Simulation summary

| crystal | space group | functional | result |
|---|---|---|---|
| lithium thallium calcium oxide (LiTlCaO3) | P21/m, #11 | HSE06 hybrid DFT | calculated least direct gap 2.70 eV; calculated band gap with spin-orbit coupling 2.36 eV; calculated least direct gap with spin-orbit coupling 2.70 eV |
| SO2 | Aea2, #41 | r²SCAN+rVV10 | mean Bader basin volume (S) 13.9 Å³; mean Bader basin volume (O) 18.1 Å³ |